First-principles data

Task: estimate the mBEEF result for Bi₂Ca₄SrO₂ (space group Pmm2, no. 25).
Answer: computed band gap 0.9 eV

Q: What does r²SCAN+rVV10 give for BaZnH2O2At2 (space group Cm)?
A: The mean electron mass is 0.29 electron masses.

Task: estimate the SCAN+rVV10 result for Ti2Ir2BiSb (space group P-4m2) (remark: doubtful).
Answer: mean electron mass 0.71 electron masses

Q: What does r²SCAN+D3(BJ)+SOC give for GaIn₂Cd₃Sb₃S₃ (space group Cm, no. 8) (remark: doubtful: it includes the strain energy of another functional's geometry)?
A: The energy of formation is -0.5 eV per atom.

Q: What does SevenNet-0 (machine-learned potential) give for AlGa₂InSb₂As₂ (space group Cm, no. 8)?
A: The volume is 28 Å³ per atom.

Task: estimate the PBEsol+SOC result for AuAlF6 (space group R-3) (remark: doubtful: a missing or small moment may come from starting with too little spin, or none).
Answer: density of states within about 0.2 eV of the Fermi level 1.283 states/eV per atom

Measurements on unstrained ZnS (4H, P63mc) find a band gap of 3.85 eV.
Task: estimate the AM05 result for 4H-ZnS (space group P6₃mc, no. 186) (-1.2% uniaxial deformation along [112̄0]).
Answer: computed smallest direct gap 2.179 eV

Q: What does DFT-r2SCAN give for AlAg₄ (space group Immm, no. 71)?
A: The lowest optical phonon at the zone centre (negative if imaginary) is 57.66 cm⁻¹.

Q: What does SevenNet-l3i5 (machine-learned potential) give for Ga₃Fe₂Ti₃ (space group P6̄2m, no. 189)?
A: The energy of formation is -0.6 eV per atom.

Q: What does r²SCAN+D3(BJ)-ATM give for Zn₄Cd₂Se₄STe (space group P1, no. 1)?
A: The mean electronic relative permittivity is 6.429 and the long-wavelength refractive index (mean over directions) is 2.535.

Task: estimate the optPBE-vdW result for InSnRbBr₄Cl₂ (space group C2, no. 5).
Answer: mean electron mass 0.89 electron masses

Q: What does r²SCAN+D3(BJ) give for Be₄SO₃ (space group Amm2, no. 38) (biaxial ε∥ = -2%, (001) plane)?
A: The static permittivity is 9.

Task: estimate the MACE-MPA-0 (machine-learned potential) result for Al₄In₄P₃As₅ (space group Cm, no. 8).
Answer: volume 25 Å³ per atom

Task: estimate the PET-OMAD-S (machine-learned potential) result for LaZnAl (space group P4/nmm).
Answer: energy of formation -0.4 eV per atom

Q: What does r²SCAN+D3(BJ) give for V₃Zr₃C₅N (space group P4/mmm, no. 123)?
A: The density of states within about 0.4 eV of the Fermi level is 0.427 states/eV per atom and the largest spin moment on one atom is 1.376 μB.

Q: What does DFT-PBEsol give for Rb₃ClIBr (space group Imm2, no. 44)?
A: The volume is 41 Å³ per atom.